crystal	system	functional	remark	result
amorphous In-Ga oxide (In:Ga = 1:1)	O atom (bonded to 2 In and 1 Ga at 1.84 to 2.29 Å), defect-free, quenched sample 5	DFT-r2SCAN	such values missed their lab check; a learned potential made the glass	C_Q (e²qQ/h) of ¹⁷O 4.96 MHz; quadrupolar asymmetry parameter ηQ 0.14
amorphous InGaZnO_x (In/Ga/Zn molar ratio 1/2/1)	O atom (bonded to 1 In and 2 Zn; 2.15 Å from the defect) at interstitial H (charge +1; as a hydroxyl; nearest metals Ga at 2.5 Å, In at 2.7 Å, In at 3.0 Å, Zn at 3.0 Å and Ga at 3.1 Å)	DFT-r2SCAN	such values missed their lab check; a learned potential made the glass	C_Q (e²qQ/h) of ¹⁷O 4.78 MHz; quadrupolar asymmetry parameter ηQ 0.64
amorphous InGaZnO_x (In/Ga/Zn molar ratio 2/3/1)	O atom (bonded to 1 In, 1 Ga and 1 Zn; 2.85 Å from the defect) at an O vacancy (charge +2; the missing O was bonded to 2 In, 1 Ga and 1 Zn; nearest metals In at 2.1 Å, Ga at 2.2 Å, In at 2.3 Å, Zn at 2.6 Å and In at 3.2 Å)	LAK on r2SCAN geometries	such values missed their lab check; a learned potential made the glass	C_Q (e²qQ/h) of ¹⁷O 3.07 MHz
amorphous InGaZnO_x (In/Ga/Zn molar ratio 4/2/3)	O atom (neighbours Zn at 1.90 Å (which has 4 O), Zn at 1.95 Å (4 O), In at 2.20 Å (5 O), In at 2.32 Å (6 O); 2.52 Å from the defect) at an O vacancy with one H 3.4 Å away (charge -1; as H on metal; the missing O was bonded to 1 In, 1 Ga and 2 Zn; the metals nearest to the vacant site are In at 1.4 Å, In at 2.1 Å, In at 2.1 Å, Zn at 3.0 Å and Ga at 3.4 Å)	LAK on r2SCAN geometries	such values missed their lab check; a learned potential made the glass; metals trap two of the electrons, and in HSE06 such forms are almost never as stable as charge +1	C_Q (e²qQ/h) of ¹⁷O -1.69 MHz; quadrupolar asymmetry parameter ηQ 0.26